DFT results

formula; symmetry; functional; average electron effective mass [m₀]
rhombohedral Cd5Mg2Se7; #160; r²SCAN; 0.13
tetragonal BaAs2Nb2O9; #139; r2SCAN+D3(BJ); 0.45